Simulation summary

With DFT-HSE06, we obtain for the nitrogen–tantalum complex (N_O–Ta_Hf) in monoclinic hafnium dioxide (charge +1, spin 1/2, on the O site with 3 Hf at a mean 2.08 Å, about C1 symmetry, nucleus: Hf with 6 O at 2.05 to 2.24 Å and 1 N at 2.16 Å, 2.16 Å from the atom with the most spin) (remark: hardly checked against measurements for such a metal; this charge is never the stable one; the isotropic part lacks core polarization) an A_iso(¹⁷⁷Hf) of -19.4 MHz and a ¹⁷⁷Hf anisotropic hyperfine parameter b (A∥ = a + 2b) of 1.24 MHz.